DFT results

An In_Ga[0] center (site 2 of 2) in trigonal In2GaP3 (space group P3m1) (supercell size: 36 atoms, reference: pure elements) was studied in optB88-vdW (remark: doubtful: it includes the strain energy of another functional's geometry), where its defect formation energy equals 0.37 eV.
Within DFT-LDA, an Al_In[0] center (site 1 of 2) in monoclinic In2Ga3AlAs6 (space group Pm) (supercell size: 24 atoms, reference: pure elements) (remark: doubtful: it includes the strain energy of another functional's geometry) is found to have a defect formation energy of -0.49 eV.
Within DFT-LDA, a Cl_N[0] center in tetragonal ReNCl4 (space group I4) (supercell size: 24 atoms, reference: pure elements) is found to have a defect formation energy of -0.35 eV.
A Sn_i[0] center in tetragonal ordered Sn0.75Ge0.25 (space group P-4m2) (in-plane strain: -1.6% biaxial, plane: (001), cell size: 32 atoms, μ_Ge at the Ge-rich limit) was studied in PET-MAD-S 1.6 (machine-learned potential), where its defect formation energy equals 2.11 eV.